With DFT-LDA, we obtain for CaPd2 (Imma) a density of states within about 0.2 eV of the Fermi level of 0.567 states/eV per atom.

Calculations on Al2SSe2 (#44) with r²SCAN yield a mean electron mass of 0.38 electron masses.